First-principles data

DFT (r2SCAN) gives Ag<sub>3</sub>AuIn (#62) an average QTAIM charge of Ag of 0.01 e, an average QTAIM charge of Au of -0.49 e and an average QTAIM charge of In of 0.46 e.

DFT (r2SCAN) gives Ca<sub>2</sub>Pd<sub>4</sub>Sb<sub>3</sub>As (#115) an average QTAIM charge of Ca of 1.47 e, an average QTAIM charge of Pd of -0.63 e, an average QTAIM charge of Sb of -0.04 e and an average QTAIM charge of As of -0.30 e.

r2SCAN+U gives ferric arsenate (#181) an average QTAIM charge of Fe of 1.97 e, an average QTAIM charge of As of 2.95 e and an average QTAIM charge of O of -1.23 e.

DFT (r2SCAN) predicts that calcium magnesium metasilicate (#15) has an average QTAIM charge of Ca of 1.61 e, an average QTAIM charge of Mg of 1.76 e, an average QTAIM charge of Si of 3.33 e and an average QTAIM charge of O of -1.67 e.

r2SCAN+U predicts that BaCoWO<sub>6</sub> (#5) has an average QTAIM charge of Ba of 1.72 e, an average QTAIM charge of Co of 1.70 e, an average QTAIM charge of W of 3.18 e and an average QTAIM charge of O of -1.10 e.

r2SCAN+rVV10 gives C16H14Cl2Mo2N6O5 (P-1) an average QTAIM charge of Mo of 2.69 e, an average QTAIM charge of C of 0.24 e, an average QTAIM charge of O of -0.91 e, an average QTAIM charge of N of -0.99 e, an average QTAIM charge of H of 0.18 e and an average QTAIM charge of Cl of -0.61 e.

DFT (r2SCAN) gives MgHfTi (#63) an average QTAIM charge of Mg of 1.13 e, an average QTAIM charge of Hf of -1.23 e and an average QTAIM charge of Ti of 0.10 e.

DFT (r2SCAN) predicts that Y<sub>3</sub>AgGeS<sub>7</sub> (#173) has an average QTAIM charge of Ag of 0.23 e, an average QTAIM charge of Y of 2.05 e, an average QTAIM charge of Ge of 1.43 e and an average QTAIM charge of S of -1.12 e.

r2SCAN+rVV10 predicts that V<sub>2</sub>Te (#129) has an average QTAIM charge of V of 0.32 e and an average QTAIM charge of Te of -0.64 e.

DFT (r2SCAN) predicts that Ce6PuCoTl2 (Fm-3m) has an average QTAIM charge of Ce of 0.84 e, an average QTAIM charge of Pu of -0.90 e, an average QTAIM charge of Co of -1.38 e and an average QTAIM charge of Tl of -1.36 e.

DFT (r2SCAN) predicts that Y2ScRhPd2Sn3 (Amm2) has an average QTAIM charge of Y of 1.68 e, an average QTAIM charge of Sc of 1.60 e, an average QTAIM charge of Rh of -1.21 e, an average QTAIM charge of Pd of -1.45 e and an average QTAIM charge of Sn of -0.28 e.

r2SCAN+rVV10 gives TiSiTe<sub>3</sub> (#148) an average QTAIM charge of Ti of 1.45 e, an average QTAIM charge of Si of 0.67 e and an average QTAIM charge of Te of -0.71 e.

r2SCAN+U predicts that Ruddlesden–Popper SrLa<sub>2</sub>Fe<sub>2</sub>O<sub>7</sub> (#139) has an average QTAIM charge of Sr of 1.64 e, an average QTAIM charge of La of 2.11 e, an average QTAIM charge of Fe of 1.87 e and an average QTAIM charge of O of -1.37 e.

r2SCAN+U+rVV10 predicts that KMnInBr<sub>4</sub> (#11) has an average QTAIM charge of K of 0.85 e, an average QTAIM charge of Mn of 1.27 e, an average QTAIM charge of In of 0.77 e and an average QTAIM charge of Br of -0.72 e.

DFT (r2SCAN) predicts that Bi<sub>2</sub>ZnPtO<sub>6</sub> (#14) has an average QTAIM charge of Bi of 1.96 e, an average QTAIM charge of Zn of 1.38 e, an average QTAIM charge of Pt of 1.54 e and an average QTAIM charge of O of -1.14 e.

r2SCAN+U gives Rb<sub>2</sub>NaNpBr<sub>6</sub> (#14) an average QTAIM charge of Rb of 0.87 e, an average QTAIM charge of Na of 0.88 e, an average QTAIM charge of Np of 1.99 e and an average QTAIM charge of Br of -0.77 e.

DFT (r2SCAN) gives Li<sub>2</sub>PbCl<sub>4</sub> (#122) an average QTAIM charge of Li of 0.91 e, an average QTAIM charge of Pb of 1.37 e and an average QTAIM charge of Cl of -0.80 e.

DFT (r2SCAN) predicts that ZrRh2Zn (P4/mmm) has an average QTAIM charge of Zr of 1.67 e, an average QTAIM charge of Rh of -0.99 e and an average QTAIM charge of Zn of 0.31 e.

r2SCAN+rVV10 gives C<sub>7</sub>H<sub>14</sub>ClN<sub>10</sub>NdO<sub>6</sub> (#2) an average QTAIM charge of Nd of 2.35 e, an average QTAIM charge of C of 1.13 e, an average QTAIM charge of O of -1.27 e, an average QTAIM charge of N of -0.63 e, an average QTAIM charge of H of 0.32 e and an average QTAIM charge of Cl of -0.76 e.

r2SCAN+rVV10 gives LiMn<sub>3</sub>S<sub>4</sub>F<sub>2</sub> (#164) an average QTAIM charge of Li of 0.89 e, an average QTAIM charge of Mn of 1.44 e, an average QTAIM charge of S of -0.90 e and an average QTAIM charge of F of -0.82 e.

DFT (r2SCAN) gives BaYAuS<sub>3</sub> (#63) an average QTAIM charge of Ba of 1.50 e, an average QTAIM charge of Y of 2.03 e, an average QTAIM charge of Au of -0.09 e and an average QTAIM charge of S of -1.15 e.

DFT (r2SCAN) predicts that Sc2HfTaC4 (P2/m) has an average QTAIM charge of Sc of 1.73 e, an average QTAIM charge of Hf of 2.05 e, an average QTAIM charge of Ta of 2.09 e and an average QTAIM charge of C of -1.90 e.

DFT (r2SCAN) gives DyMgPd (P-62m) an average QTAIM charge of Dy of 1.43 e, an average QTAIM charge of Mg of 1.35 e and an average QTAIM charge of Pd of -2.78 e.

r2SCAN+rVV10 predicts that BiS (P-3m1) has an average QTAIM charge of Bi of 0.91 e and an average QTAIM charge of S of -0.91 e.